First-principles data

* diamond(111), with one H on each top C atom, after adsorbing 9.1 O per nm², 0.88 nm² cell: r²SCAN+rVV10 (remark: from a provisional projection) mean ICOHP of the intact back bonds to C before the modification (surface C bonded to 1 O of the added atoms) -10.78 eV, mean ICOHP of the intact back bonds to C after the modification (surface C bonded to 1 O of the added atoms) -10.73 eV